Measurements on AlPO4 (phase not stated) at ambient pressure find an optical gap of 8.1 eV. With RPBE, we obtain for berlinite AlPO4 (P = 15 GPa) a theoretical electronic band gap of 6.32 eV.
Calculations on Hf3CN2 (Immm) with LAK yield a DOS within ~0.2 eV of EF of 0.240 states/eV per atom.
Calculations on MnNiCl2Br2 (C2/m) with LDA yield a magnetic moment of 1.15 μB per atom.
Calculations on BiCoS3 (P4mm) (-1% uniaxial strain parallel to [001]) with PBEsol yield a DOS within ~0.2 eV of EF of 0.810 states/eV per atom and a σ (uniaxial, tension positive) of -0.193 GPa.